Calculated properties

Compound; Space group; Functional; Remark; Result
tetragonal Mg2ZnCdSe4; I-4; r2SCAN+D3(BJ); -; "mean electronic relative permittivity 5.178; long-wavelength refractive index (mean over directions) 2.275; birefringence (extraordinary less ordinary index) 0.010"
Sr2MgN6C6O6; R-3; DFT-r2SCAN; -; "mean electronic relative permittivity 3.236; long-wavelength refractive index (mean over directions) 1.799; birefringence (extraordinary less ordinary index) -0.305"
trigonal MgZn2SeTe2; P3m1; DFT-PBEsol; doubtful; "mean electronic relative permittivity 7.578; mean lattice thermal conductivity at 300 K 5.631 W/(m K); lattice thermal conductivity across the c axis at 300 K 5.964 W/(m K); lattice thermal conductivity along the c axis at 300 K 4.966 W/(m K); mean lattice thermal conductivity at 300 K with a single isotope of each element 5.795 W/(m K); long-wavelength refractive index (mean over directions) 2.753"
rhombohedral Ir4Bi4Se3S; R3; DFT-PBEsol; doubtful; "mean electronic relative permittivity 24.44; long-wavelength refractive index (mean over directions) 4.944"
monoclinic AsTeS; C2/m; DFT-PBEsol; doubtful; "mean electronic relative permittivity 19.63; long-wavelength refractive index (mean over directions) 4.430"
cubic BaGa2O4; Fd-3m; DFT-r2SCAN; -; "mean electronic relative permittivity 4.160; long-wavelength refractive index (mean over directions) 2.040; birefringence (extraordinary less ordinary index) 0.000"
cubic KTlZn2F6; Fm-3m; DFT-PBEsol; -; "mean electronic relative permittivity 2.974; mean lattice thermal conductivity at 300 K 1.559 W/(m K); mean lattice thermal conductivity at 300 K with a single isotope of each element 1.563 W/(m K); long-wavelength refractive index (mean over directions) 1.724; birefringence (extraordinary less ordinary index) 0.000"
monoclinic Cs2ZrBr5Cl; Cm; DFT-PBEsol; -; "mean electronic relative permittivity 3.619; long-wavelength refractive index (mean over directions) 1.902"